First-principles data

the CCHCC* → CCHC* + C* step on the Si-terminated (210) surface of HfSi (axes b < c < a) was studied in harmonic transition-state theory on rev-vdW-DF2 (remark: this method missed its lab check on barriers), where its 200 °C forward rate constant, log10(k/s⁻¹) equals 0.0, its 300 °C forward rate constant, log10(k/s⁻¹) equals 2.3 and its 400 °C forward rate constant, log10(k/s⁻¹) equals 3.9.
Within HSE06, interstitial C near the interface of nitrided SiO2 on 4H-SiC(11-20) (0.9 Å into the 4H-SiC from interface 2, bonded to 1 O at charge +2, bonded to 1 N + 3 Si at charge -2) (remark: one site in one model; this method missed its lab check) is found to have a one third of the trace of the 14N hyperfine tensor A, atom with the most spin, charge state +1 of 21.8 MHz.
A Ga atom (bonded to 4 O; 3.54 Å from the defect) at an O vacancy holding one H (charge -1; as H on metal; the missing O was bonded to 2 Ga and 1 Zn; nearest metals Ga at 1.9 Å, Zn at 2.1 Å, Ga at 2.6 Å, Zn at 3.0 Å and Zn at 3.1 Å) in amorphous Ga-Zn mixed oxide with a molar Ga-to-Zn ratio of 1:1 was studied in LAK on r2SCAN geometries (remark: such values missed their lab check; a learned potential made the glass; metals trap two of the electrons; the sign means little, as η is near 1), where its nuclear quadrupole coupling constant C_Q of ⁷¹Ga equals -12.5 MHz.
An O atom (bonded to 3 In; 2.87 Å from the defect) at interstitial H (charge -1; as H on metal; nearest metals In at 1.8 Å, In at 1.9 Å, Zn at 2.7 Å, Zn at 3.4 Å and In at 3.4 Å) in amorphous In-Ga-Zn-O (In:Ga:Zn = 5:1:3) was studied in LAK on r2SCAN geometries (remark: such values missed their lab check; a learned potential made the glass; usually not the lowest form at this charge; includes a lasting rearrangement of the glass), where its ¹⁷O quadrupole coupling constant (C_Q) equals 3.55 MHz.
A Br atom (in Br3Si; bonded to Si) of reacted SiBr4 (split into Br3Si (on Ti) and Br (on Ti)) on bare TiN(100) surface (at a coverage of 0.86/nm²) was studied in r2SCAN+rVV10 (remark: other products may be lower), where its Br–Si bond length equals 2.24 Å and its vertical distance above the highest heavy atom of the adsorbate-free surface equals 4.6 Å.
P(Ga) in GaAlSb2 (gallium aluminum antimonide) (No. 115) (ordered alloy) was studied in r2SCAN+rVV10 with HSE06 band edges (remark: spin-orbit coupling matters here, and is left out), where its charge-state transition level (+1/0) referenced to the VBM equals 0.61 eV and its charge-state transition level (+1/0) under the CBM equals 0.49 eV.
Co dissolved interstitially in a-SiCN:H with 21% H (mean over the most stable site of each cell) was studied in DD-PBE0 on r2SCAN geometries (remark: not checked against measurements; the glass is a bond-switching model; the guest binds to a flaw of the glass in some cells), where its charge-state transition level (+3/+2) referenced to the VBM equals 0.13 eV, its charge-state transition level (+2/+1) referenced to the VBM equals 1.01 eV, its charge-state transition level (+1/0) referenced to the VBM equals 2.25 eV and its charge-state transition level (0/-1) referenced to the VBM equals 2.64 eV.
The (Si(Al)–Hf(Al)) defect complex in sapphire (Al2O3) (charge +1, spin 1/2, about C3 symmetry, nucleus: O with 2 Al at 1.80 to 1.81 Å and 1 Hf at 2.04 Å, 2.39 Å from the atom with the most spin, mean of 3 alike) was studied in PBEsol on HSE06 geometries (remark: this charge is never the stable one), where its Fermi contact hyperfine coupling a_iso of ¹⁷O equals -55.0 MHz, its A_dip(¹⁷O) (A∥ = A_iso + 2A_dip) equals -16.6 MHz, its ¹⁷O NQCC equals -2.43 MHz and its local spin population from Voronoi analysis equals 0.114 electrons.
Within rev-vdW-DF2, the reaction NiCp(NO)(g) + 23/2 O3(g) → Ni(s) + 5 CO2(g) + 1/2 N2(g) + 23/2 O2(g) + 5/2 H2O(g) (remark: this method missed its lab check, putting depositions too far uphill) is found to have an electronic energy change of the reaction, ΔE of -41.42 eV, a reaction free energy ΔG(T = 200 °C, p_i = 1 bar for each gas) of -46.00 eV, a reaction free energy ΔG(T = 300 °C, p_i = 1 bar for each gas) of -47.00 eV and a reaction free energy ΔG(T = 400 °C, p_i = 1 bar for each gas) of -47.98 eV.
Within r2SCAN on HSE06 geometries, Cd on In's site next to Cd on In's site in zinc-blende InP (F-43m) (charge -1, spin 1/2, about C2v symmetry, nucleus: P with 2 In at 2.52 Å and 2 Cd at 2.60 Å, with the most spin) (remark: probably depends on the cell's size) is found to have a local spin population from Voronoi analysis of 0.242 electrons.
Within RPBE//r2SCAN+rVV10, the reaction BH2* → BH* + H* (decomposition of an adsorbed fragment; the group's H moves to a surface Si atom that is bonded to its site) at the two atoms of one dimer (Si-BH2 and bare Si) on otherwise H-passivated 3C-SiC(001)-2×1 (surface cell area 1.52 nm²) (remark: r2SCAN+rVV10 missed its lab check on barriers; other bonds change too; the surface rearranged as it relaxed) is found to have a reaction barrier of 0.86 eV and a reverse barrier of 0.96 eV.
the Σ = 5 (210) symmetric tilt boundary about [001] in fcc copper decorated with substitutional manganese (boundary decorated with one Mn atom per 0.14 nm², elongated along its normal at 0 K with the cross-section held fixed, bicrystal cell of 30 sites, smallest width 3.6 Å, interboundary distance 12 Å, strain computed from the undecorated bicrystal's length) was studied in r2SCAN, where its d(Cu–Cu) of the most-stretched pair at the stress maximum equals 3.07 Å, its largest empty-sphere radius at the maximum stress, measured to nuclear centers equals 2.3 Å and its largest shear offset between neighbouring atoms at the highest stress equals 0.1 Å.
Within DD-PBE0 on HSE06 geometries, vanadium replacing indium in c-In2O3 (charge +1, spin 1/2, on the In site with 6 O at a mean 2.19 Å, about C2 symmetry, nucleus: In with 6 O at 2.13 to 2.26 Å, 3.35 Å from the atom with the most spin, mean of 2 alike) is found to have a local spin population from Voronoi analysis of 0.005 electrons.
gaseous COF2 (name: carbonyl fluoride) was studied in binary-encounter-Bethe (BEB) theory on G0W0 levels//ωB97X-D3(BJ) (remark: not checked against measurements), where its electron-impact TICS at 15 eV equals 0.0507 Å², its electron-impact TICS at 20 eV equals 0.569 Å², its electron-impact TICS at 30 eV equals 2.08 Å², its electron-impact TICS at 50 eV equals 3.88 Å², its electron-impact TICS at 70 eV equals 4.68 Å² and its electron-impact TICS at 100 eV equals 5.06 Å².
A Zn atom (bonded to 5 O; 3.12 Å from the defect) at interstitial H (charge -1; as a hydroxyl; nearest metals Ga at 2.4 Å, Zn at 2.7 Å, Ga at 2.7 Å, Ga at 3.0 Å and Zn at 3.1 Å) in amorphous Ga-Zn oxide (Ga:Zn = 2:1) was studied in LAK on r2SCAN geometries (remark: such values missed their lab check; a learned potential made the glass; metals trap two of the electrons), where its ⁶⁷Zn C_Q equals 15.4 MHz.
Within r2SCAN on r2SCAN+rVV10 geometries, the 6-cation-layer unsupported (101) slab of anatase TiO2 (space group I41/amd) (dopants in the surface cation layer: 1 La for Ti and 1 interstitial H in a bare 2×1 cell of 39 Å²) (remark: not checked against measurements) is found to have a solution energy (taking up hexagonal La2O3 and H2O and giving off rutile TiO2) of -0.046 eV per La and a change in vacuum-level offset upon doping (face nearer the dopants minus far face) of -2.29 eV.
Within transition-state theory on HSE06//r2SCAN+rVV10 with r2SCAN+rVV10's prefactor, a single Cr adatom on monolayer 1T-PtSe2 (remark: the same calculation in r2SCAN+rVV10 missed its lab check on barriers; the program warned about an electronic state; may depend on the cell and k-mesh; assumes that the spin changes freely along the path; only a scale, as the barrier is under 3 kT) is found to have a hopping rate per path in the easiest direction at 25 °C of 5.6e+11 s⁻¹, a hopping rate per path in the easiest direction at 100 °C of 8.1e+11 s⁻¹, a hopping rate per path in the easiest direction at 250 °C of 1.2e+12 s⁻¹ and a hopping rate per path in the easiest direction at 400 °C of 1.6e+12 s⁻¹.
Within r2SCAN, the (Cu(i)–La(Hf)) defect complex in monoclinic HfO2 (total spin moment of 0 μB in the +2 charge state and 1 μB in the +1 charge state, with a metastable structure in the +1 charge state) (remark: from an extrapolated curve; such barriers missed their lab check, and real ones can be far lower) is found to have a height of the crossing point above the initial-state minimum in the configuration coordinate diagram, electron capture at q = +2 of 2.10 eV.
the reaction of SiF3(Ge(SiH3)3) with H2O in water to form SiF3(OH) and GeH(SiH3)3 (1 M undissociated species in pure water, implicit solvent only) was studied in ωB97M-V/C-PCM//B3LYP-D4 (remark: checked against only a few measurements), where its reaction free energy at 25 °C equals -98.0 kJ mol⁻¹.
Within HSE06 at r2SCAN's lattice, F on O's site next to interstitial H in cubic Y2O3 (Ia-3) (charge 0, C1 symmetry, local vibrational mode: the 2nd highest of 3) is found to have a harmonic frequency calculated in the 80-atom host supercell with one k-point of 1136 cm^-1.
Within r2SCAN, Br(i) diffusion in α-quartz GeO2 (No. 152) (path: the lowest for long-range travel along one line, charge -1) (remark: a rival form or path lies close; not checked against measurements) is found to have an activation volume for migration (positive when the barrier increases with pressure) of 10.0 Å3, a biaxial strain sensitivity of the activation energy for migration, (001) plane, tension positive of -51 meV/%, a lower limit over orientations of the slope of hopping barrier versus tensile strain, uniaxial loading along [100] of -50 meV/% and an upper limit over orientations of the slope of hopping barrier versus tensile strain, uniaxial loading along [100] of 4 meV/%.
Mg(Mo) in MoC (molybdenum carbide) (No. 187) was studied in RPBE on r2SCAN geometries (remark: not checked against measurements), where its heat of solution of magnesium (references: bulk Mg and bulk Mo) equals 3.44 eV.
oxygen vacancy (V_O) close to the interface between amorphous La2O3 and amorphous SiO2 (1.2 Å into the amorphous SiO2 from interface 1, total charge 0, reaction: Si-Si + a free H atom → Si• + H-Si, or a bridge of H) was studied in r2SCAN + harmonic transition-state theory (remark: one path at one site in one model; may include a change elsewhere in the stack; only H's modes are counted; no tunnelling; not checked against measurements), where its deuterium kinetic isotope effect (k_H/k_D) for the backward reaction at 125 °C equals 4.3 and its deuterium kinetic isotope effect (k_H/k_D) for the backward reaction at 400 °C equals 2.3.
A C atom (bonded to 3 H and C) of intact adsorbed EtCOOH on monoclinic ZrO2(-111) hydroxylated to 4.5 bridged OH groups/nm² (at a coverage of 0.75/nm²) was studied in PBEsol ΔSCF on r2SCAN+rVV10 geometries (remark: its lab check passed, but had no case like this; at best metastable, as a reacted form is lower; a bond of the surface opens), where its C 1s binding energy (referenced to the vacuum level of the adsorbate-free surface, calibrated to one measured line) equals 289.88 eV.